Computed values

compound & space group & method & remark & E_f [eV/atom] & measured \\
\hline
ordered Hf₀.₅Zr₀.₅GeO₄ & Amm2, No. 38 & r²SCAN & doubtful: it includes the strain energy of another functional's geometry & -2.57 & - \\
yttrium monoaluminate (YAlO₃) & R3, No. 146 & GGA-PBEsol & doubtful: it includes the strain energy of another functional's geometry & -3.31 & YAlO3 (perovskite, Pnma): formation enthalpy -1813.4 kJ/mol, or -3.7589 eV/atom (298 K) \\